{"compound": "reaction NbH2Cp2* → NbH2(Cp)* + (Cp)* on Si-terminated NbSi2(10-12)", "method": "harmonic transition-state theory on r2SCAN+rVV10//rev-vdW-DF2", "remark": "the same calculation in rev-vdW-DF2 missed its lab check on barriers; a much lower path may exist; the saddle is mainly another motion than the bond's breaking", "200 °C forward rate constant, log10(k/s⁻¹)": -6.4, "300 °C forward rate constant, log10(k/s⁻¹)": -3.1, "400 °C forward rate constant, log10(k/s⁻¹)": -0.7}
{"compound": "SiH3Br(a) → SiH2Br(a) + H(a) on the W(110) facet", "method": "harmonic transition-state theory on RPBE//rev-vdW-DF2", "remark": "it probably has a faster way to split", "200 °C forward rate constant, log10(k/s⁻¹)": 12.9, "300 °C forward rate constant, log10(k/s⁻¹)": 12.9, "400 °C forward rate constant, log10(k/s⁻¹)": 12.9, "common logarithm of the rate constant of the back reaction in s⁻¹ per site, at 300 °C and unit coverages": 9.2, "log10 of the reactive sticking probability at 300 °C": 0.0}
{"compound": "reaction Ru(Me-amd)2* + O* → Ru(Me-amd)* + CH3NC(CH3)(O)NCH3* on Ru(10-15)", "system": "Me-amd: N,N'-dimethylacetamidinate", "method": "harmonic transition-state theory on optB88-vdW//rev-vdW-DF2", "remark": "the same calculation in rev-vdW-DF2 missed its lab check on barriers; the saddle is only one stage's, and another may be higher; the barrier may be too low, as DFT didn't follow the whole path; the barrier may be far too high, as the path may not begin at the reactant's lowest pose; DFT didn't follow the whole path", "common logarithm of the rate constant of the forward reaction in s⁻¹ per site, at 200 °C and unit coverages": -10.0, "common logarithm of the rate constant of the forward reaction in s⁻¹ per site, at 300 °C and unit coverages": -6.1, "common logarithm of the rate constant of the forward reaction in s⁻¹ per site, at 400 °C and unit coverages": -3.4, "common logarithm of the rate constant of the back reaction in s⁻¹ per site, at 300 °C and unit coverages": 4.1}
{"compound": "surface step Al(CH3)3* + RuCl4* → Al(CH3)3Cl* + RuCl3* on the aluminum-terminated (100) face of RuAl", "method": "harmonic transition-state theory on RPBE//rev-vdW-DF2", "remark": "close to its periodic image, so may depend on the cell's size; further bonds break past the saddle", "common logarithm of the rate constant of the forward reaction in s⁻¹ per site, at 200 °C and unit coverages": 1.5, "common logarithm of the rate constant of the forward reaction in s⁻¹ per site, at 300 °C and unit coverages": 3.4, "common logarithm of the rate constant of the forward reaction in s⁻¹ per site, at 400 °C and unit coverages": 4.7}
{"compound": "*SiFN(CH3)2 → *N(CH3)2 + *SiF on the Si-terminated (111) facet of CoSi2", "method": "harmonic transition-state theory on optB88-vdW//rev-vdW-DF2", "remark": "the same calculation in rev-vdW-DF2 missed its lab check on barriers", "200 °C forward rate constant, log10(k/s⁻¹)": 7.2, "300 °C forward rate constant, log10(k/s⁻¹)": 8.2, "400 °C forward rate constant, log10(k/s⁻¹)": 8.9, "common logarithm of the rate constant of the back reaction in s⁻¹ per site, at 300 °C and unit coverages": 10.6}
{"compound": "reaction Ir(EtCp)* → Ir(cyclo[C(CHCH3)CHCHCHCH])* + H* on Ir(111)", "method": "harmonic transition-state theory on optB88-vdW//rev-vdW-DF2", "remark": "the same calculation in rev-vdW-DF2 missed its lab check on barriers", "200 °C forward rate constant, log10(k/s⁻¹)": 5.5, "300 °C forward rate constant, log10(k/s⁻¹)": 6.8, "400 °C forward rate constant, log10(k/s⁻¹)": 7.7, "common logarithm of the rate constant of the back reaction in s⁻¹ per site, at 300 °C and unit coverages": 8.6}
{"compound": "SiHCl2(a) → SiHCl(a) + Cl(a) on the Mo(110) facet", "method": "harmonic transition-state theory on r2SCAN+rVV10//rev-vdW-DF2", "remark": "the same calculation in rev-vdW-DF2 missed its lab check on barriers; the saddle is mainly another motion than the bond's breaking", "200 °C forward rate constant, log10(k/s⁻¹)": 12.2, "300 °C forward rate constant, log10(k/s⁻¹)": 12.3, "400 °C forward rate constant, log10(k/s⁻¹)": 12.3, "common logarithm of the rate constant of the back reaction in s⁻¹ per site, at 300 °C and unit coverages": 1.4}
{"compound": "the reaction RhCl(CO)2* → Rh(CO)2* + Cl* on Rh(111) precovered with 6.0 CH3 per nm²", "system": "1.01 nm² cell", "method": "harmonic transition-state theory on r2SCAN+rVV10//rev-vdW-DF2", "remark": "the same calculation in rev-vdW-DF2 missed its lab check on clean surfaces' barriers; the layer rearranges into a higher form than its reference, and a lower one may exist; the search may have missed a lower arrangement of the layer; the slab's lower magnetic state isn't used; may be too fast, as any rise to the separated fragments isn't counted", "200 °C forward rate constant, log10(k/s⁻¹)": 6.8, "300 °C forward rate constant, log10(k/s⁻¹)": 8.0, "400 °C forward rate constant, log10(k/s⁻¹)": 8.8, "decadic logarithm of the reactive sticking coefficient at 300 °C in the absence of blocking by the layer": 0.0}
{"compound": "elementary step Mo(NH3)Cl* → Mo(NH2)Cl* + H* on β-Mo2N(001) (Mo/N termination)", "method": "harmonic transition-state theory on optB88-vdW//rev-vdW-DF2", "remark": "the same calculation in rev-vdW-DF2 missed its lab check on barriers", "200 °C forward rate constant, log10(k/s⁻¹)": 6.2, "300 °C forward rate constant, log10(k/s⁻¹)": 7.1, "400 °C forward rate constant, log10(k/s⁻¹)": 7.8}
{"compound": "reaction Ti(CH3)2Cp2* → Ti(cyclo[CCHCHCHCH])(CH3)2(Cp)* + H* on Si-terminated TiSi(210) (axes b < c < a)", "method": "harmonic transition-state theory on RPBE//rev-vdW-DF2", "remark": "the reactant is unbound in this method, so this means little", "200 °C forward rate constant, log10(k/s⁻¹)": -0.4, "300 °C forward rate constant, log10(k/s⁻¹)": 1.9, "400 °C forward rate constant, log10(k/s⁻¹)": 3.5}
{"compound": "reaction tmeda* → CH3N(CH3)CH2CHN(CH3)CH3* + H* on Ni(111)", "system": "tmeda: tetramethylethylenediamine", "method": "harmonic transition-state theory on optB88-vdW//rev-vdW-DF2", "remark": "the same calculation in rev-vdW-DF2 missed its lab check on barriers", "200 °C forward rate constant, log10(k/s⁻¹)": 8.9, "300 °C forward rate constant, log10(k/s⁻¹)": 9.8, "400 °C forward rate constant, log10(k/s⁻¹)": 10.5, "common logarithm of the rate constant of the back reaction in s⁻¹ per site, at 300 °C and unit coverages": 7.7, "log10 of the reactive sticking probability at 300 °C": 0.0}
{"compound": "the reaction CH* → C* + H* on Ni-terminated δ-Ni2Si(100) (axes b < a < c)", "method": "harmonic transition-state theory on RPBE//rev-vdW-DF2", "200 °C forward rate constant, log10(k/s⁻¹)": 2.4, "300 °C forward rate constant, log10(k/s⁻¹)": 4.4, "400 °C forward rate constant, log10(k/s⁻¹)": 5.8, "common logarithm of the rate constant of the back reaction in s⁻¹ per site, at 300 °C and unit coverages": 8.6}
{"compound": "transfer of one hydrogen atom from H2O* to the surface, leaving OH*, on O-modified NiAl(110) (Al/Ni-terminated, 10.7 preadsorbed O/nm²)", "system": "0.94 nm² cell", "method": "harmonic transition-state theory on rev-vdW-DF2", "remark": "this method missed its lab check on clean surfaces' barriers; the surface itself rearranges; the barrier may be too high, as the path starts above the reactants' lowest state", "200 °C forward rate constant, log10(k/s⁻¹)": 3.1, "300 °C forward rate constant, log10(k/s⁻¹)": 4.8, "400 °C forward rate constant, log10(k/s⁻¹)": 6.0}
{"compound": "reaction SiH2I2* → SiHI2* + H* on Si-terminated ZrSi2(021) (axes c < a < b)", "method": "harmonic transition-state theory on r2SCAN+rVV10//rev-vdW-DF2", "remark": "the same calculation in rev-vdW-DF2 missed its lab check on barriers; no saddle, as the path falls straight to the products; further bonds break past the saddle", "200 °C forward rate constant, log10(k/s⁻¹)": 11.9, "300 °C forward rate constant, log10(k/s⁻¹)": 11.9, "400 °C forward rate constant, log10(k/s⁻¹)": 12.0, "common logarithm of the rate constant of the back reaction in s⁻¹ per site, at 300 °C and unit coverages": -0.3, "log10 of the reactive sticking probability at 300 °C": -0.1}
{"compound": "bond-breaking step that turns adsorbed CH3CH(CH3)NH into adsorbed CH3CH(CH3)N plus hydrogen adatom on Ni/Si-terminated NiSi(111)", "method": "harmonic transition-state theory on rev-vdW-DF2", "remark": "this method missed its lab check on barriers", "200 °C forward rate constant, log10(k/s⁻¹)": 6.6, "300 °C forward rate constant, log10(k/s⁻¹)": 7.6, "400 °C forward rate constant, log10(k/s⁻¹)": 8.4, "common logarithm of the rate constant of the back reaction in s⁻¹ per site, at 300 °C and unit coverages": 4.4}
{"compound": "*SiCl3 → *SiCl2 + *Cl on t-MoSi2(112) (tetragonal phase, Si-terminated)", "method": "harmonic transition-state theory on optB88-vdW//rev-vdW-DF2", "remark": "the same calculation in rev-vdW-DF2 missed its lab check on barriers", "200 °C forward rate constant, log10(k/s⁻¹)": 8.8, "300 °C forward rate constant, log10(k/s⁻¹)": 9.5, "400 °C forward rate constant, log10(k/s⁻¹)": 9.9, "common logarithm of the rate constant of the back reaction in s⁻¹ per site, at 300 °C and unit coverages": 7.1}